Computed values

Q: What does r²SCAN give for Ba₂MgZn (space group P4/mmm, #123)?
A: The Bader volume averaged over Ba sites is 34.4 Å³, the Bader volume averaged over Mg sites is 40.9 Å³ and the Bader volume averaged over Zn sites is 41.9 Å³.

Q: What does r²SCAN give for FeNiRhIr (space group Pmm2, #25)?
A: The Bader volume averaged over Fe sites is 9.6 Å³, the Bader volume averaged over Ni sites is 10.1 Å³, the Bader volume averaged over Rh sites is 14.9 Å³ and the Bader volume averaged over Ir sites is 16.5 Å³.

Q: What does r2SCAN+U+rVV10 give for Tl₂FeSnCl₆ (space group P1̄, #2)?
A: The Bader volume averaged over Tl sites is 32.3 Å³, the Bader volume averaged over Fe sites is 10.8 Å³, the Bader volume averaged over Sn sites is 21.0 Å³ and the Bader volume averaged over Cl sites is 29.3 Å³.

Task: estimate the r2SCAN+U result for KPuVO₅ (space group C2/c, #15).
Answer: Bader volume averaged over K sites 19.8 Å³, Bader volume averaged over Pu sites 16.7 Å³, Bader volume averaged over V sites 7.7 Å³ and Bader volume averaged over O sites 17.6 Å³